{"compound": "TiPbAs₂O₈", "space_group": "C2/m, monoclinic", "system": "(010)-plane biaxial strain: +4.5%, cell clamped out of plane", "method": "LC-ωPBE", "calculated E_gap [eV]": 9.69}